At the DD-RSH-CAM level, Gd on Al's site in Al7BN8 (Cm) (an ordered alloy, on the 4b site with 4 N neighbours at a mean 1.90 Å) shows a closest gadolinium–nitrogen distance, charge state +2 of 2.16 Å, an off-center distance of the Gd dopant, charge state +2 of 0.78 Å, a closest gadolinium–nitrogen distance, charge state 0 of 2.15 Å, an off-center distance of the Gd dopant, charge state 0 of 0.06 Å, a closest gadolinium–nitrogen distance, charge state -1 of 2.20 Å and an off-center distance of the Gd dopant, charge state -1 of 0.12 Å.